First-principles data

compound, symmetry, case, method, remark, result
non-crystalline ZrSiO4, -, "one H2 molecule, most stable site in a single supercell, center 2.81 Å from the nearest unperturbed host atom, shortest guest–host distance d(H–O) = 2.61 Å", r2SCAN+rVV10, not checked against measurements; a learned potential made the glass, "solution energy (from the free gas, negative if bound) -0.13 eV; zero-point correction to the solution energy 0.07 eV"
clean Ta(110), -, "ordered monolayer of the carboxylic acid C7HF5O2 (R-COOH → RCOO* + ½ H2, R = pentafluorophenyl), areal density 3.26 nm⁻², 2-molecule supercell", BEEF-vdW on rev-vdW-DF2 geometries, "this kind of calculation missed its lab check; such changes were mostly too negative; a carboxylate has bent over, and binds through its carbon too", change in work function on coating 0.13 eV
"hydroxylated (101) surface of α-cristobalite SiO2, 4.9 OH nm⁻², all single silanols", -, "reaction O-Sb(OEt)2* + H2O → O-Sb(OH)(OEt)* + EtOH (co-reactant's ligand exchange; following O-H* + Sb(OEt)3 → O-Sb(OEt)2* + EtOH; the grafted Sb is bonded to one O of the surface), slab model with a 1.63 nm² lateral cell", ωB97M-V//r2SCAN+rVV10, r2SCAN+rVV10 missed its lab check on barriers, "activation barrier (from the adsorbed state) 0.99 eV; transition-state energy (relative to the separated reactants) 0.27 eV; reverse barrier (from the adsorbed products) 0.11 eV; overall barrier (largest rise from any state to a later one, desorption included) 1.00 eV"
ordered Hf0.5Zr0.5O2, Cmmm, cobalt on the hafnium site, r2SCAN with HSE06 band edges, this method missed its lab check on levels, zero phonon line (electron capture at charge -1) 3.22 eV; relaxation energy (electron capture at charge -1) 0.81 eV; mean phonon energy (electron capture at charge -1) 74 meV; lower bound on the Huang Rhys factor (electron capture at charge -1) 11.0; classical barrier to nonradiative capture (electron capture at charge -1) 1.79 eV; emission width at 300 K (electron capture at charge -1) 0.61 eV
amorphous InZnO_x (In/Zn = 1/1), -, "O atom (bonded to 2 In and 2 Zn at 1.96 to 2.23 Å), defect-free quenched configuration #6", r²SCAN, "such values missed their lab check; a learned potential made the glass; the sign means little, as η is near 1", quadrupole coupling C_Q of ¹⁷O 1.71 MHz; field-gradient asymmetry η 0.98
Si(100)-2×1 fully terminated by H–Si–Si–H dimers, -, "reaction Si-H* + Al2Me6 → Si-Al2Me5* + CH4 (ligand exchange on a hydrogen-ended surface), simulation box cross-sectional area: 1.18 nm2", r2SCAN+rVV10, not checked against measurements, "adsorption energy before reaction (negative if bound) -0.49 eV; reaction energy (from the separated reactants to the separated products) -0.83 eV; reaction energy (from the separated reactants to the adsorbed products, before desorption) -0.99 eV; desorption energy of the gaseous product 0.17 eV"
palladium monosilicide (PdSi), Pnma, "freestanding 0.61-nm-thick (001)-oriented thin film, 8-atomic-layer slab, both surfaces Si-terminated, unrelaxed spacing of 0.73 Å to the subsurface Pd layer, T = 300 K, transport along [100]", PBEsol + non-self-consistent spin-orbit coupling on rescaled r2SCAN geometries, not checked against measurements, ballistic conductance per width 2.76 G₀/nm; ballistic conductance per cross-sectional area 0.351 ×10¹⁵ S/m²; ratio to the bulk's ballistic conductance per area 0.584; ratio to the bulk's conductivity (at the same constant relaxation time) 0.236
a-In–Ga–Zn–O with cation ratio In:Ga:Zn = 3:1:2, -, "In atom (bonded to 5 O and 1 H; to 6 O without the defect; 2.07 Å from the defect) at an O vacancy holding one H (charge -1; as H on metal; the missing O was bonded to 1 In, 1 Ga and 2 Zn; nearest metals Ga at 2.0 Å, Zn at 2.1 Å, Zn at 2.1 Å, In at 2.5 Å and Ga at 3.3 Å)", r²SCAN, "not checked against measurements; a learned potential made the glass; it may ionize in a larger cell; metals trap two of the electrons, and in HSE06 such forms are almost never as stable as charge +1; without the cell's charged background, about 0.2 eV higher per unit of positive charge; with the core hole its sign may differ", initial-state In 1s binding-energy shift (relative to its element's mean in the defect-free film) 0.14 eV; initial-state In 1s binding-energy shift (relative to the same atom without the defect) -0.07 eV
Al(CH3CH(CH2)CH3)2(N(CH3)2) adsorbed on Al-terminated D023-ZrAl3(110), -, -, optB88-vdW//rev-vdW-DF2, "the same calculation in rev-vdW-DF2 missed its lab check on binding energies; some starts fell apart, so it may be short-lived", harmonic free energy of adsorption at 10 Pa (200 °C) -0.60 eV; harmonic free energy of adsorption at 10 Pa (300 °C) -0.28 eV; harmonic free energy of adsorption at 10 Pa (400 °C) 0.03 eV
zinc blende AlN with P on 2.08% of the anion sites, -, "supercell of Al48PN47, σij = 0 for all components", LDA, not checked against measurements, lattice constant a 4.364 Å
reaction Ti(N(CH3)2)2Cl2* → Ti(CH3NCH2)(N(CH3)2)Cl2* + H* on Al-terminated γ-TiAl(110) precovered with 17.5 Al per nm², -, slab area 1.37 × 10⁻¹⁴ cm² per cell, rev-vdW-DF2, "this method missed its lab check on clean surfaces' barriers; the barrier may be too high, as the path starts above the reactants' lowest state; the barrier may be too low, as DFT didn't follow the whole path", "activation barrier from the adsorbed reactant 0.80 eV; energy of the transition state relative to the gas-phase reactant -0.79 eV; energy of the transition state less that on the clean surface, both relative to the gas 0.18 eV"
α-aluminum(III) oxide, R-3c, "complex formed by gallium on the aluminum site and an aluminum vacancy, charge -1, spin 1, about C1 symmetry, nucleus: O with 3 Al at 1.87 to 1.99 Å, 7.0 Å from the atom with the most spin", HSE06, -, net p spin on the atom (in its PAW sphere) 0.652 electrons
IGZO (ZnInGaO4), R3m, "magnesium interstitial, ordered approximant, +2 charged defect, excl. free-carrier scattering, directional avg.", HSE06 (partly with r2SCAN force constants) + T-matrix and Boltzmann transport, "the same calculation in r2SCAN missed its lab check on dopants that give free carriers; the defect's scattering is probably a little low; the real, disordered material conducts heat much less well", threshold defect concentration (lowering the lattice thermal conductivity at 300 K by 50%) 6.9e+20 cm⁻³
a-In–Ga–Zn–O with cation ratio In:Ga:Zn = 4:1:1, -, "O atom (bonded to 1 In, 1 Ga and 1 Zn at 1.82 to 2.08 Å), defect-free quenched configuration #5", r²SCAN, such values missed their lab check; a learned potential made the glass, quadrupole coupling C_Q of ¹⁷O 4.26 MHz; field-gradient asymmetry η 0.87
the reaction CO* → C* + O* on Si-terminated tetragonal WSi2(112) precovered with 14.5 Si per nm², -, 1.24 nm² cell, harmonic transition-state theory on optB88-vdW//rev-vdW-DF2, the same calculation in rev-vdW-DF2 missed its lab check on clean surfaces' barriers; the surface itself rearranges; the layer rearranges into a lower form than its reference; an adsorbed state may be short-lived; the search may have missed a lower arrangement of the layer, "log10 of the backward rate constant in s⁻¹ (300 °C, per site at unit coverages) -10.0"
the aqueous cleavage of the Si-N bond of Si(NH2)3-NH2 (a cluster model of silicon nitride) by F⁻, -, "6 further explicit waters, etchant at 1 mol/L, associative path", LC-ωPBE-D3(BJ)/SMD//B3LYP-D4, this method missed its lab check, Gibbs energy of the product complex relative to the separated reactants (25 °C) -36.8 kJ/mol
third intermediate in the aqueous cleavage of the Si-O bond of SiF3-OHf(OH)3 (a cluster model of a silicate of Hf) by HF, -, "3 further explicit waters, etchant at 1 mol/L, associative path; at this point: adduct", ωB97M-V/SMD//B3LYP-D4, -, Si-O Wiberg bond order (bond to the leaving group) 0.49; intrinsic atomic orbital charge on the central Si 1.99 e; intrinsic atomic orbital charge on the leaving O -0.83 e
amorphous InGaO_x (In/Ga = 1/2), -, "In atom (neighbours O at 2.02, 2.07, 2.28, 2.28, 2.32 and 2.56 Å; nearest metal In at 3.07 Å; 3.96 Å from the defect) at an O vacancy (charge +2; the missing O was bonded to 1 In and 3 Ga; nearest metals Ga at 1.8 Å, Ga at 2.3 Å, In at 2.8 Å, Ga at 3.2 Å and Ga at 3.5 Å)", LAK on r2SCAN geometries, "such values missed their lab check, which had only other elements; a learned potential made the glass", quadrupole coupling C_Q of ¹¹⁵In -412 MHz; field-gradient asymmetry η 0.20
interstitial H in amorphous In-W-Zn oxide (In:W:Zn = 3:1:2), -, 155-atom sample no. 3, r²SCAN, "a learned potential made the glass; the activation energy is too high, to judge by measurements on In-Ga-Zn oxides", long-range migration barrier from the deepest site (charge +1) 1.29 eV
adsorbate-free TiN(100), -, "reaction SiH2(NHtBu)2 → SiH2(NHtBu)* + NHtBu* (dissociative adsorption), slab model with a 1.16 nm² lateral cell", r2SCAN+rVV10, its electronic state is in doubt; the saddle may be that of another motion, Bader charge of the reacting Ti atom at the transition state 1.91 e; Bader charge of the reacting Si atom at the transition state 2.97 e; Bader charge of the reacting N atom at the transition state -1.22 e
β-trisilicon tetranitride, -, "complex formed by boron on the silicon site and carbon on the nitrogen site, 3-fold Si-coordinated N site, mean distance 1.74 Å, total magnetic moment 1 μB for q = -1 and 0 μB for q = -2, metastable configuration for q = -1", r²SCAN, the pair isn't bound at some charges; such values missed their lab check, "relaxation energy (charge -1, from the geometry of charge -2) 0.76 eV; Huang Rhys factor (charge -1, from the geometry of charge -2) 9.1; effective phonon energy (charge -1, along the -1/-2 configuration coordinate) 73 meV; relaxation energy (charge -2, from the geometry of charge -1) 0.75 eV; Huang Rhys factor (charge -2, from the geometry of charge -1) 8.9; effective phonon energy (charge -2, along the -1/-2 configuration coordinate) 74 meV"
H elimination from adsorbed cyclo[C(CH2CH3)CH2CH2CH2CH] to adsorbed cyclo[C(CH2CH3)CH2CH2CHCH] plus adsorbed H on the Al-terminated NiAl(100) surface, -, -, rev-vdW-DF2, this method missed its lab check, activation barrier from the adsorbed reactant 0.86 eV; energy of the transition state relative to the gas-phase reactant -0.85 eV
an O vacancy with 2 N in place of 2 O beside it near the interface of amorphous HfO2 on amorphous In2O3, -, 2.0 Å into the amorphous HfO2 from interface 1, r²SCAN, one site in one model; the defect moves or rebonds away from this site; a nearby site is lower; a lower state of another sort isn't counted; includes a wider rearrangement of the stack; an unsure charge correction; the same calculation in HSE06 missed its lab check, transition level above valence band of amorphous In2O3 (+6/+3) 0.92 eV
In/Ru(10-10) (single adatom), -, -, transition-state theory on RPBE with PBEsol's prefactor, "the same calculation in r2SCAN+rVV10 missed its lab check on barriers; the slab's magnetism may be an artefact; only a scale, as the barrier is under 3 kT", rate per path of hopping in the easiest direction (400 °C) 2e+11 s⁻¹